formula	symmetry	theory	avg. Bader vol. (Rb) [Å3]	avg. Bader vol. (Pa) [Å3]	avg. Bader vol. (Br) [Å3]
RbPaBr5	C2/c	r²SCAN+rVV10	30.2	21.0	40.6